First-principles data

Calculations on $\mathrm{B_{C}}$-$\mathrm{Ge_{Si}}$ in 4H-SiC (lowest-energy configuration for each charge state) with DFT-HSE06 (remark: the spin is unsure; a charge isn't stable at this strain; not checked against measurements) yield a thermodynamic transition level ε(+1/0) relative to the valence band maximum under +2% biaxial strain in the (001) plane of -0.022 eV.